DFT results

r2SCAN meta-GGA run on HfNbNi₂Si₄ (P4mm) finished: colour parameter L* = 77, redness (a*) = 0.00, b* (CIELAB color) = 3, CIE 1976 a,b chroma = 3
r2SCAN meta-GGA run on B2 CdEu finished: colour parameter L* = 73, redness (a*) = 3, b* (CIELAB color) = -5, CIE 1976 a,b chroma = 5
r2SCAN meta-GGA run on CaPd₉Sc₂ (P4/mmm) finished: colour parameter L* = 80, redness (a*) = -7, b* (CIELAB color) = -5, CIE 1976 a,b chroma = 9
r2SCAN meta-GGA run on PtRh₂Y₃ (P4/mmm) finished: colour parameter L* = 74, redness (a*) = 5, b* (CIELAB color) = 15, CIE 1976 a,b chroma = 16
r2SCAN meta-GGA run on Pd₈Se (I4/mmm) finished: colour parameter L* = 87, redness (a*) = 0.00, b* (CIELAB color) = 5, CIE 1976 a,b chroma = 5
r2SCAN+rVV10 run on Ba₂Pt₄Sb₃Sr (P4̄m2) finished: colour parameter L* = 72, redness (a*) = 4, b* (CIELAB color) = 6, CIE 1976 a,b chroma = 7
r2SCAN meta-GGA run on Hf2RhGe2 (P4/mbm) finished: colour parameter L* = 74, redness (a*) = 2, b* (CIELAB color) = -3, CIE 1976 a,b chroma = 3
r2SCAN meta-GGA run on NiIr2InB (P4/mmm) finished: colour parameter L* = 76, redness (a*) = -3, b* (CIELAB color) = 5, CIE 1976 a,b chroma = 6
r2SCAN meta-GGA run on C₂IrTa₄ (Cmcm) finished: colour parameter L* = 78, redness (a*) = -2, b* (CIELAB color) = 4, CIE 1976 a,b chroma = 5
r2SCAN meta-GGA run on AlC₃Ti₄ (P6₃/mmc) finished: colour parameter L* = 76, redness (a*) = 4, b* (CIELAB color) = 2, CIE 1976 a,b chroma = 4
r2SCAN meta-GGA run on AgCu₂Ga₂ (Cmmm) finished: colour parameter L* = 86, redness (a*) = 2, b* (CIELAB color) = 2, CIE 1976 a,b chroma = 2
r2SCAN meta-GGA run on CrNiPt₂ (P4/mmm) finished: colour parameter L* = 81, redness (a*) = -4, b* (CIELAB color) = -5, CIE 1976 a,b chroma = 6